Computed values

trigonal zirconium nitride bromide (#164) | r²SCAN+rVV10 | computed band gap 1.75 eV
tetragonal Zn5TeSe4 (#119) | G0W0 with spin-orbit coupling | computed band gap 2.15 eV
tetragonal strontium hydride chloride (#129) | DD-r²SCANH with spin-orbit coupling | computed band gap 6.36 eV
monoclinic RbKGe2Cl6 (#4) | HSE | computed band gap 4.49 eV